First-principles data

Calculations on GaMe3 adsorbed on bare amorphous HfO2 (not dissociated, surface concentration 0.84E14 cm-2) with HSE06-D3//r²SCAN+rVV10 (remark: not checked against measurements; one small patch, and a learned potential made the glass) yield an adsorbate binding energy E$_b$ (more negative = stronger binding) of -1.88 eV. With HSE06, we obtain for a Be$_{Al}$ center in tetragonal ordered Ga$_{0.5}$Al$_{0.5}$Sb [No. 115] (ordered alloy, elemental reference states for all atomic chemical potentials) (remark: not checked against measurements) a formation energy ΔE$_f$ with the Fermi level at the center of the bandgap of 0.57 eV, a ground-state defect charge for E$_F$ − E$_V$ = E$_g$/2 of -1 e and an E$_f$(q = -1, E$_F$ = E$_{VBM}$) of 1.12 eV. With r²SCAN, we obtain for cubic PtAl$_2$ (platinum dialuminide) [No. 225] (fluorite-type structure, at 4 GPa hydrostatic pressure, shear on (001) along [110] with other stresses relaxed, stress and strain relative to the pressurized state) (remark: past the first instability in r2SCAN) a lowest Christoffel eigenvalue ρv² over all propagation directions at 10.5% shear strain of 1.2 GPa, a lowest Christoffel eigenvalue ρv² over all propagation directions at 14% shear strain of -4.0 GPa, a lowest Christoffel eigenvalue ρv² over all propagation directions at 21% shear strain of -24.1 GPa and a lowest Christoffel eigenvalue ρv² over all propagation directions at 35% shear strain of -22.2 GPa. Calculations on one Ar atom in SiOₓ glass (x = 1.5, simulated as Si$_{44}$O$_{66}$) (at one cell's bottleneck, in a ring of 7 Si and 5 O atoms, centred 2.28 Å from the nearest atom of the undisturbed glass, closest contact Ar to O 2.66 Å) with r²SCAN+rVV10 (remark: not checked against measurements; the glass is a bond-switching model; the top is approximate, as no saddle converged) yield a permeation activation energy E$_P$ (maximum along the most favorable pathway through the glass, measured from the free gas) of 1.26 eV, an E$_a$ for diffusion (highest transition state on the easiest route through the glass vs. the most stable site) of 1.52 eV and a change in the permeation barrier due to zero-point motion of 0.03 eV. Calculations on a C dangling bond (backed by three Si, a C adatom over a second-layer C) with added Cl near the interface of SiO2 on the polar faces of 4H-SiC (0.4 Å into a-SiO$_2$ from interface 1 (a-SiO$_2$ on Si-face (0001) 4H-SiC)) with HISS (remark: one site in one model; a metastable level in HSE06; a lower structure may be missing; the passivant also bonds to other atoms; the defect moves or rebonds away from this site; a nearby site is lower; a lower state of another sort isn't counted; the same calculation in HSE06 missed its lab check) yield a thermodynamic charge-state transition energy (+2/+1) measured from the valence band top of 4H-SiC of 2.19 eV. With r²SCAN on HSE06 geometries, we obtain for a Ta$_{Al}$ center in w-aluminium nitride (charge -1, spin 3/2, about Cs symmetry, nucleus: Al with 4 N at 1.82 to 1.90 Å, 3.21 Å from the atom with the most spin, mean of 2 alike) (remark: sensitive to the k-mesh; the isotropic part lacks core polarization) a ²⁷Al isotropic hyperfine coupling constant of 21.5 MHz and an axial part b of the aluminum-27 hyperfine interaction (A∥ = A$_{iso}$ + 2b) of 1.00 MHz. With HSE06, we obtain for a vacancy of Mo beside O on Te's site in free-standing monolayer 2H-MoTe2 (remark: the defect holds the carrier little better than the perfect sheet does; a charge is only barely stable; such values missed their lab check) a charge-state transition level (-1/-2) referenced to the VBM of 1.50 eV, a charge-state transition level (-1/-2) under the CBM of 0.07 eV and a (-1/-2) charge transition level relative to the vacuum level of -3.72 eV. With RPBE//rev-vdW-DF2, we obtain for the AlI$_3$* → AlI$_2$* + I* step on a NiAl(110) slab with Al/Ni termination and 3.0 Me-amd per nm² already adsorbed (1.64 nm² cell, Me-amd: N,N'-dimethylacetamidinate) (remark: a pose with a barely broken bond is lower; an adsorbed state may be short-lived; it may split as it lands; no saddle, as the path falls straight to the products; the reactant is unbound in this method, so this means little) a peak energy of the proposed reaction pathway with respect to the adsorbed reactant of 2.97 eV. With HSE06, we obtain for Cu replacing B in c-boron nitride (charge -1, spin 1/2, about Cs symmetry, nucleus: B with 4 N at 1.51 to 1.59 Å, 2.58 Å from the atom with the most spin, mean of 2 alike, the higher in isotropic coupling's size of 2 such) (remark: in a test radical the isotropic part was over 25% off the all-electron value) an isotropic component of the boron-11 hyperfine interaction of -3.43 MHz and a ¹¹B anisotropic hyperfine constant b (A∥ = a + 2b) of 1.02 MHz. Calculations on Nb adatom at a close-packed Ir(100) step with transition-state theory on RPBE with r²SCAN+rVV10's prefactor (remark: the same calculation in r2SCAN+rVV10 missed its lab check on barriers) yield a single-path rate of terrace migration by hopping at 25 °C of 3.2e-08 s⁻¹, a single-path rate of terrace migration by hopping at 100 °C of 0.00033 s⁻¹, a single-path rate of terrace migration by hopping at 250 °C of 12 s⁻¹ and a single-path rate of terrace migration by hopping at 400 °C of 4100 s⁻¹. Calculations on a Rh$_{Ge}$ center in tetragonal germanium oxide (charge +1, spin 1, about D2h symmetry, nucleus: O with 3 Ge at 1.88 to 1.91 Å, 3.45 Å from the atom with the most spin, mean of 4 alike) with DD-PBE0 on HSE06 geometries yield an isotropic part of the ¹⁷O hyperfine tensor of -1.72 MHz, an anisotropic ¹⁷O hyperfine coupling constant b (A∥ = a + 2b) of -0.57 MHz, an electric quadrupole interaction constant eQV_zz/h of O-17 of 8.04 MHz and a spin density integrated over the atom's Voronoi cell of 0.007 electrons. Calculations on a near-interface Si vacancy in Si$_3$N$_4$/Si(111) (site coordinated to 4 Si in the Si layer, 4.6 Å from interface 1, Fermi level at the top of the Si valence band, with respect to elemental Si) with r²SCAN (remark: one site in one model; a nearby site is lower; a lower state of another sort isn't counted; not checked against measurements) yield a formation energy for a defect charge of +2 of 4.20 eV, a formation energy for a defect charge of +1 of 3.72 eV, a formation energy for a defect charge of 0 of 3.57 eV and a formation energy for a defect charge of -1 of 4.15 eV. With HSE06 on r²SCAN geometries, we obtain for an O atom (bonded to 3 Ga; 2.65 Å from the defect) at an O vacancy holding one H (charge -1; as H on metal; the missing O was bonded to 3 Ga; nearest metals Ga at 1.6 Å, Ga at 1.9 Å, Ga at 2.1 Å, Ga at 3.2 Å and Ga at 3.4 Å) in amorphous form of Ga$_2$O$_3$ (remark: such values missed their lab check; a learned potential made the glass; metals trap two of the electrons) a ¹⁷O quadrupole coupling constant (C_Q) of 5.39 MHz. With r²SCAN+rVV10, we obtain for the reaction C2H2(g) → C2H2* (addition to dangling bonds; one C atom bonds to each site) at the two atoms of one dimer (bare Si and bare Si) on otherwise Cl-passivated Si(001)-(2 × 1) surface (A$_{cell}$ = 2.36 nm²) a Δμ$_z$ per cell at the TS relative to the surface before reaction (z along the outward normal) of 0.33 e Å and a change in the cell's outward dipole with the products adsorbed, from the surface before the step of 0.20 e Å. Calculations on an O atom (bonded to 2 Ga and 1 Zn; 1.71 Å from the defect) at interstitial H (charge -1; as a hydroxyl; nearest metals Ga at 2.5 Å, Zn at 2.5 Å, Zn at 2.5 Å, Zn at 2.6 Å and Ga at 2.7 Å) in amorphous oxide of Ga and Zn in the atomic ratio 2:1 with HSE06 on r²SCAN geometries (remark: such values missed their lab check; a learned potential made the glass; metals trap two of the electrons; includes a lasting rearrangement of the glass) yield a ¹⁷O quadrupole coupling constant (C_Q) of 4.74 MHz. With HSE06 ΔSCF on r²SCAN+rVV10 geometries, we obtain for a surface O atom (bonded to H and Si, and to Al of the adsorbate; level with the adsorbate-free surface's top heavy atom) beside intact adsorbed AlEt3 on dried amorphous SiO$_2$ surface with strained, exposed Si and a free OH density of 1.4 nm⁻² (θ = 0.69 nm⁻²) (remark: its lab check passed, but had no case like this; one small patch, and a learned potential made the glass; the surface is metastable, as it has a lower form; at best metastable, as a reacted form is lower) a binding energy E$_b$ of the oxygen 1s level with respect to the vacuum level of the surface without adsorbates (calibrated to one measured line) of 539.57 eV and an O 1s binding energy shift relative to the substrate peak of 1.41 eV. With rev-vdW-DF2, we obtain for Al(CH3CH(CH2)CH3)(CH3) adsorbed on Al-terminated D023-ZrAl3(110) (remark: some starts fell apart, so it may be short-lived) a minimum Al-Al bond length between adsorbate and surface of 2.66 angstrom, a nearest-neighbour Al_ads–Zr_surf distance of 2.80 angstrom, a nearest-neighbour C_ads–Al_surf distance of 2.22 angstrom, a longest Al-C bond length in the adsorbate of 2.20 angstrom and a maximum C–C bond distance in the adsorbate of 1.54 angstrom. With r²SCAN on HSE06 geometries, we obtain for La$_{Al}$–Y$_{Al}$ in alpha-aluminium oxide [No. 167] (charge +1, spin 1/2, about C1 symmetry, nucleus: La with 10 O at 2.15 to 3.01 Å, part of the defect, 4.1 Å from the atom with the most spin) a spin density integrated over the atom's Voronoi cell of 0.037 electrons. Calculations on the reaction Cu(cyclo[CCH2CH2CHCHCH2CH2CH])* → Cu* + cyclo[CCH2CH2CHCHCH2CH2CH]* on Al/Cu-terminated θ-CuAl2(101) with optB88-vdW//rev-vdW-DF2 (remark: the same calculation in rev-vdW-DF2 missed its lab check; the saddle has no imaginary mode on a rigid slab; the saddle is mainly another motion than the bond's breaking) yield a barrier height from the adsorbed reactant to the transition state of 0.20 eV. With r²SCAN+rVV10//rev-vdW-DF2, we obtain for Ru(tmm)(CO)3 adsorbed on Al-terminated RuAl(100) precovered with 6.2 CH3 per nm² (1.61 nm² cell, tmm: trimethylenemethane) (remark: the same calculation in rev-vdW-DF2 missed its lab check on clean surfaces) an adsorption energy ΔE$_{ads}$ (exothermic negative) of -0.82 eV and a coverage-induced change in adsorption energy from the clean surface (positive if weaker) of 0.71 eV. With PBEsol on HSE06 geometries, we obtain for Sc on Zr's site next to Y on Zr's site in monoclinic ZrO2 [P21/c] (charge -1, spin 1/2, about C1 symmetry, nucleus: O with 1 Sc at 2.15 Å, 1 Zr at 2.18 Å and 1 Y at 2.36 Å, with the most spin) (remark: this charge is never the stable one) an isotropic part of the ¹⁷O hyperfine tensor of -18.8 MHz, an anisotropic ¹⁷O hyperfine coupling constant b (A∥ = a + 2b) of -80.8 MHz, an electric quadrupole interaction constant eQV_zz/h of O-17 of -9.61 MHz and a spin density integrated over the atom's Voronoi cell of 0.564 electrons. With r²SCAN, we obtain for an additional Br atom in a-Ta$_{36}$Si$_{14}$N$_{50}$ (mean of the per-cell values) (remark: not checked against measurements; a most stable site has a host atom moved to another place, and a lower one may have been missed; the glass itself settled at a site, which makes this unsure; a learned potential made the glass) a ZPE correction to the solution energy at the lowest-energy site, relative to gaseous Br$_2$ of 0.02 eV. With rev-vdW-DF2, we obtain for Pd_4/ZnO(10$\bar{1}$0) (wurtzite, bare surface) (not reacted with the substrate) (remark: the same calculation in r2SCAN+rVV10 missed its lab check; the flat form isn't level) an energy of the heaped or upright form relative to the flat-lying form of -0.13 eV. With RPBE, we obtain for an ordered substitutional alloy with N occupying 1/8 of the As sites in GaAs (gallium(III) arsenide) [No. 216] (cell formula Ga$_8$As$_7$N, SG F$\bar{4}$3m, charge 0, tensile axis [111], other σ$_{ij}$ = 0) (remark: not checked against measurements; the structure may change to another form before the highest stress; earlier instabilities weren't tested) an ε$_{eng}$ at peak tensile stress of 17.8 % and a change in ideal tensile strength relative to the pure host of -23.4 %. With GGA-PBEsol, we obtain for aluminum-doped rocksalt ZnO, dopant site fraction 12.5%, compensating cation-vacancy site fraction 6.25% (fully relaxed, single Zn$_{39}$Al$_6$O$_{48}$ SQS) an a-axis lattice parameter of 4.229 angstrom. Calculations on layered hexagonal (held flat) AlN with Be on 12.5% of the cation sites and Zr on 12.5% of the cation sites (stress-free, one quasi-random Al36Be6Zr6N48 cell) with GGA-PBEsol (remark: not checked against measurements) yield a relative energy with respect to the wurtzite phase of 138.1 meV per formula unit. With HISS, we obtain for a Ga vacancy near the SiO$_2$/GaN interface, polar faces (3.9 Å into the GaN from interface 2, the N face, (000-1), of GaN against SiO2, at a site bonded to 4 N, Fermi level at the VBM of GaN, against α-Ga) (remark: one site in one model; the defect moves or rebonds away from this site; not converged with the cell's size; a hybrid's energy for a metal is a doubtful reference; not checked against measurements) a formation energy for a defect charge of +2 of 5.34 eV. With HSE06, we obtain for F$_{O}$–F$_{O}$ in rutile (titania) (charge 0, spin 1, about C2 symmetry, nucleus: F with 3 Ti at 2.12 to 2.14 Å, part of the defect, 4.06 Å from the atom with the most spin, mean of 2 alike) a spin density integrated over the atom's Voronoi cell of 0.000 electrons. Calculations on the reaction Si2H6* → SiH3SiH2* + H* on Co/Si-terminated CoSi(100) precovered with 13.7 Si per nm² (1.17 nm² cell) with rev-vdW-DF2 yield a Si-H separation at the saddle point for the dissociating bond of 1.72 angstrom, a ν$_{imag}$ of the transition state (magnitude, slab frozen) of 390 cm-1, a net Bader charge on the adsorbate in the activated complex of -0.26 e and a ZPVE correction to the forward barrier height of -0.08 eV. Calculations on a Zn atom (bonded to 5 O; 3.64 Å from the defect) at interstitial H (charge +1; as a hydroxyl; nearest metals In at 2.5 Å, Zn at 2.6 Å, In at 2.6 Å, Zn at 2.7 Å and Zn at 2.8 Å) in amorphous 2:1:3 indium-gallium-zinc oxide with HSE06 on r²SCAN geometries (remark: such values missed their lab check; a learned potential made the glass; the sign means little, as η is near 1) yield a ⁶⁷Zn quadrupolar coupling constant C_Q of -14.9 MHz. Calculations on interstitial Ni in amorphous GeO$_2$ (charge state q = +2, arithmetic mean over cells) with r²SCAN (remark: not checked against measurements; a learned potential made the glass) yield a diffusion barrier for 10 Å of travel starting at the global-minimum site of 1.57 eV. With PBE0-D3(BJ)/SMD//B3LYP-D4, we obtain for the HF-assisted H$_2$O$_2$ oxidation of the Si-Si bond of the Si model cluster SiF$_3$-SiH$_3$ in aqueous solution (stepwise oxidation by 1 molar preassociated etchant with 3 added explicit waters) (remark: this method missed its lab check) a G(reactant complex) − G(separated reactants) at 25 °C of 31.9 kJ mol⁻¹, a Gibbs free energy of the first transition state (Si-O bond formation and 2 H transfers) relative to the separated reactants at 25 °C of 33.4 kJ mol⁻¹, a ΔG of the adduct intermediate with respect to the separate reactants at 25 °C of 29.1 kJ mol⁻¹, a Gibbs energy of the second transition state relative to the separated reactants (2 Si-O bonds form, Si-Si breaks, O-O breaks and H transfer, 25 °C) of 50.1 kJ/mol and a product-complex free energy at 25 °C, referenced to the free reactants of -526.1 kJ mol⁻¹.